Simulation summary

| Formula | Space group | System | Theory | Electron affinity [eV] |
|---|---|---|---|---|
| (001)-oriented tetragonal Cu2CrS4 surface | P-42m | terminated by 2 S over Cu2Cr, from the bulk band edges | r2SCAN+rVV10 | 5.23 |
| (11-20)-oriented rhombohedral CdAlSbTe surface | R3m | terminated by CdAlSbTe over CdAlSbTe, from the bulk band edges | r2SCAN+rVV10 | 3.69 |
| Na2Mg2FeH8 | Pbam | (010) surface, ending in H over NaH, from the bulk band edges | DFT-HSE06 | 1.08 |
| (001)-oriented tetragonal AgCuInGaTe4 surface | I-4 | terminated by a half layer of Te over AgGa, from the bulk band edges | r2SCAN+rVV10 | 4.05 |
| CsLiCdP2O7 | Pmc21 | (210) surface, ending in half a plane of O over half a plane of Cs2Li4O4, half a plane of O and O, from the bulk band edges | DFT-r2SCAN | 2.44 |
| (0001)-oriented trigonal Ba3Si6O12N2 surface | P-3 | terminated by a half layer of Ba over Ba and 3 O, from the bulk band edges | DFT-HSE06 | -1.16 |
| (0001)-oriented trigonal NiIrF6 surface | P-31c | terminated by Ni over 3 F, from the bulk band edges | DFT-HSE06 | 8.52 |
| (100)-oriented orthorhombic Ca3Ga2As4 surface | Pnnm | terminated by a half layer of Ca over Ga, from the bulk band edges | DFT-r2SCAN | 2.98 |